Calculated properties

Formula	Space group	System	Theory	Remark	Result	experiment
InAlN2	P3m1	(11-20) surface, 9.9 Å film	DFT-PBEsol	-	mean distance to the nearest neighbour 1.922 Å; distance between the film's outermost nuclei 8.694 Å; shortest distance between two atoms 1.812 Å	-
CrB-type CaSi	-	(0 0 1) slab, 7.8 Å thick film	DFT-PBE	-	mean distance to the nearest neighbour 2.749 Å; distance between the film's outermost nuclei 6.250 Å; shortest distance between two atoms 2.375 Å	-
TaWSi2C4	P3m1	P substituting for C (next to 3 Si and 1 Ta), 1 in 16	r2SCAN+rVV10	doubtful: it includes the strain energy of another functional's geometry	substitution energy -0.4 eV	-
RbK2AuO	P4/mmm	-	MACE-MPA-0 (machine-learned potential)	-	bulk modulus 16 GPa	-
Pt2Si	I4/mmm, no. 139	(1 0 0) slab, 3.9 Å thick film	DFT-PBEsol	-	work function 5.5 eV	Pt2Si (I4/mmm): work function = 5.6 eV (approximate mid-value of reported values)
zinc-blende GaP	F-43m	(110) surface, 15.4 Å film	HSE06@PBE	-	theoretical band gap 1.7 eV	GaP (F-43m): band gap = 2.24 eV (p-type)
GeSi5C5Sn	R3, no. 146	substitutional P impurity at the Si site (P_Si) (site 2 of 3), 1 out of 10	mBJ	doubtful	net spin moment of the cell 0.011 μB; largest spin moment on one atom 0.002 μB	-
MoO3-II	-	two-dimensional structure, 2L	rev-vdW-DF2	-	cleavage energy 0.3 J/m²	-
diamond-cubic Ge	Fd-3m	-	rSCAN	-	bulk modulus 73 GPa	bulk modulus = 77 GPa (diamond structure, single crystal)
AgBiS	Pnma	(010) surface, 6.6 Å film	DFT-PBE	-	electron affinity 4.3 eV	-
Cs2SiF6	Fm-3m, no. 225	-	r2SCAN+rVV10	-	electron effective mass 0.52 electron masses	-
ordered Na0.5Li0.5C	Imm2, no. 44	(1 0 0) slab, 8.1 Å thick film	r2SCAN+D3(BJ)	-	ionization energy 4.8 eV	-
ordered Sn0.125Si0.875C	Cm, no. 8	substitutional Bi impurity at the Si site (Bi_Si) (site 4 of 7), 7.14% Bi substitution	DFT-PBEsol	-	theoretical widest gap near the Fermi level 1.191 eV; theoretical gap between filled and empty levels 0.000 eV	-
ScInNb2S4Se4	Cm	-	PBE+D3(BJ)	-	volume 22 Å³ per atom	-
AlGa2As3	P3m1	-	r2SCAN+D3(BJ)	-	theoretical smallest direct gap 1.244 eV	-
Ti2CO	R-3m, no. 166	-	DFT-PBEsol	-	lowest optical phonon at the zone centre (negative if imaginary) 248.1 cm⁻¹	-
Cs2O	R-3m, no. 166	(11-20) slab, 6.4 Å thick film	DFT-PBE	-	mean distance to the nearest neighbour 2.641 Å; distance between the film's outermost nuclei 4.471 Å; shortest distance between two atoms 2.545 Å	-
ordered GaSe0.875S0.125	P3m1, no. 156	substitutional As impurity at the Se site (As_Se) (site 4 of 7), 14.3% As substitution	vdW-DF-cx	-	theoretical gap between filled and empty levels 0.000 eV	-
B2 NiAl	Pm-3m	-	DFT (LDA)	-	density of states within about 0.2 eV of the Fermi level 0.396 states/eV per atom; mean Fermi velocity 7.583 10⁵ m/s	-
ordered SnS1.5Te0.5	P3m1, no. 156	neutral S on the Sn site (S_Sn) (next to 6 S), vs. pure elements, 24 atoms/cell	r2SCAN+rVV10	doubtful: it includes the strain energy of another functional's geometry	formation energy 3.2 eV	-
AlGaN2	P3m1	(11-20) surface, 9.4 Å film	PET-OMat-S (machine-learned potential)	-	surface energy 2.0 J/m²	-
PtS2	P-3m1	sheet, 3 layers	r2SCAN+rVV10	-	electron affinity 4.9 eV	-
SnCd2Se3	P-3m1, no. 164	neutral Cd vacancy (V_Cd), 24 atoms per supercell	DFT-PBE	-	density of states within about 0.4 eV of the Fermi level 0.206 states/eV per atom	-
Hg3Ru9BC2	P-3m1, no. 164	-	RPBE	doubtful: it includes the strain energy of another functional's geometry	formation energy 0.4 eV per atom	-
rutile TiO2	-	-	DFT-PBEsol	-	mean electronic relative permittivity 7.957; long-wavelength refractive index (mean over directions) 2.821	electronic permittivity = 7.37 (rutile, weighted mean over directions), refractive index = 2.9 (rutile, larger of the two principal indices)
zincblende CuCl	F-43m, no. 216	-	DFT-PBE	-	lattice constant a 5.421 Å; density 4.127 g/cm³; mean distance to the nearest neighbour 2.348 Å; shortest distance between two atoms 2.348 Å	a = 5.41 Å (zincblende (B3), 298 K), density = 4.14 g/cm³ (nantokite, measured specific gravity)
hexagonal MoTe2	-	two-dimensional structure, 3L	rev-vdW-DF2	-	hole mass (harmonic mean over directions) 1.972 m_e	-
InTi2C MAX phase	-	neutral Ti on the In site (Ti_In), 32 atoms per supercell	DFT (LDA)	-	density of states within about 0.4 eV of the Fermi level 0.522 states/eV per atom	-
Mg2Ag	I4/mmm	-	DFT-PBEsol	-	density of states within about 0.2 eV of the Fermi level 0.264 states/eV per atom; mean Fermi velocity 11.77 10⁵ m/s; shear modulus (Hill average) 27.20 GPa; Young's modulus (Hill average) 69.89 GPa; elastic constant C11 81.94 GPa; elastic constant C12 47.78 GPa	-
MoTiN2	P63/mmc, no. 194	-	DFT-PBE	-	density of states within about 0.4 eV of the Fermi level 0.525 states/eV per atom	-
AlAu2Mg	P63/mmc, no. 194	(10-10) slab, 11.5 Å thick film	DFT-PBE	-	density of states within about 0.2 eV of the Fermi level 0.347 states/eV per atom	-
In2PSb	R-3m	-	SevenNet-l3i5 (machine-learned potential)	without LO-TO splitting	highest zone-center phonon 157 cm⁻¹	-